| Formula | System | Theory | Shortest V–Sb separation, defect charge 0 [Å] | off-centre displacement of the V atom at charge 0 [Å] | Shortest V–Sb separation, defect charge -1 [Å] | off-centre displacement of the V atom at charge -1 [Å] |
|---|---|---|---|---|---|---|
| B3 AlSb | vanadium atom occupying an Al lattice site | r²SCAN+rVV10 | 2.67 | 0.10 | 2.68 | 0.13 |